HSE06 gives the point defect Hf_{i} in monoclinic HfO2 (net spin 0 μB at charge +4 and 1 μB at charge +3) (remark: an unsure charge correction; from an extrapolated curve; such barriers missed their lab check, and real ones can be far lower) a classical electron capture barrier at charge +4 from the configuration coordinate diagram of 0.87 eV.